Simulation summary

amorphous Ga₂O₃, Ga atom (bonded to 5 O at 1.90 to 1.97 Å), undefected host, quenched structure no. 4 by DFT (r2SCAN) (remark: such values missed their lab check; a learned potential made the glass) → ⁷¹Ga quadrupole coupling constant (C_Q) -14.6 MHz, EFG tensor asymmetry 0.89
amorphous InGaZnO₄, Ga atom (bonded to 5 O at 1.88 to 1.99 Å), undefected host, quenched structure no. 2 by r²SCAN with semicore states (remark: such values missed their lab check; a learned potential made the glass) → ⁷¹Ga quadrupole coupling constant (C_Q) 30.6 MHz
amorphous In-Ga-Zn-O (In:Ga:Zn = 2:2:1), Ga atom (bonded to 4 O at 1.83 to 1.86 Å) (the highest in coupling of 3 such), undefected host, quenched structure no. 8 by HSE06 on r²SCAN geometries (remark: such values missed their lab check; a learned potential made the glass) → ⁷¹Ga quadrupole coupling constant (C_Q) 12.1 MHz
a-In-Ga-O (cation ratio In:Ga = 1:5), Ga atom (bonded to 4 O; 3.23 Å from the defect) at an O vacancy holding one H (charge +1; as H on metal; the missing O was bonded to 3 Ga; nearest metals Ga at 1.8 Å, Ga at 2.2 Å, Ga at 2.3 Å, Ga at 2.8 Å and Ga at 3.4 Å) by DFT (r2SCAN) (remark: such values missed their lab check; a learned potential made the glass) → ⁷¹Ga quadrupole coupling constant (C_Q) 18.9 MHz, EFG tensor asymmetry 0.67
a-Ga-Zn-O (cation ratio Ga:Zn = 5:1), Ga atom (bonded to 5 O at 1.87 to 1.94 Å), undefected host, quenched structure no. 1 by LAK on r²SCAN geometries (remark: such values missed their lab check; a learned potential made the glass) → ⁷¹Ga quadrupole coupling constant (C_Q) 12.0 MHz